1. Cl-terminated Ge(111) (one Cl per top Ge atom) with 3.2 Cl per nm² additionally adsorbed, reaction 1/2 Cl2(g) → Cl(surface), 1.25 nm² cell: r²SCAN+rVV10 (remark: this method missed its lab check on metals; a rebuilt layer, which a real surface needn't reach) avg. reaction energy, zero to current coverage -0.78 eV, ΔEr averaged over the coverage interval starting at 1.6 nm⁻² and ending at this coverage -0.97 eV